Computed values

DFT (r2SCAN) run on underdense amorphous InGaZnO4 of density 4.75 g/cm³, O atom (bonded to 2 In and 1 Zn at 1.90 to 2.14 Å), quenched structure 1, no defects (remark: such values missed their lab check; a learned potential made the glass) finished: ¹⁷O QCC (C_Q) = 4.88 MHz, quadrupolar asymmetry parameter η_Q = 0.16